First-principles data

Formula  System  Theory  Remark  Log10 of the uptake rate on Cu(111) over that on hydroxylated SiC (150 °C)  Log10 of the uptake rate on Cu(111) over that on hydroxylated SiC (250 °C)
bare Cu(111) versus 4H-SiC(0001), with one OH on each top Si atom  initial uptake of tetrakis(tert-butoxo)hafnium with no inhibitor, precursor gas at 10 Pa  transition-state theory on r²SCAN+rVV10 (no better than guessing on published processes)  this method missed its lab check on sticking probabilities; first steps on ideal surfaces, not a film's selectivity; this approach missed its lab check on selectivity  6.6  6.5